Simulation summary

ScSb (space group No. 194) by TM -> calculated band gap 0.00 eV
rock-salt GaTe (space group No. 225) by PET-OMAD-S (machine-learned potential) -> longitudinal speed of sound in a polycrystal 3.548 km/s, transverse speed of sound in a polycrystal 1.786 km/s, elastic Debye temperature 205.8 K; vs lab value: GaTe (monoclinic, C2/m): Debye temperature = 158 K
Ba3Bi2 (space group R-3), on the lattice of Sr3Bi2 by HISS+SOC (remark: doubtful: the gap is so narrow that the bands may be crossed or inverted) -> calculated band gap 0.10 eV
Tl₂HgSiSe₄ (space group No. 121), applied [110]–[001] shear of +3.6% by LDA (remark: without LO-TO splitting) -> highest zone-center phonon frequency 390 cm-1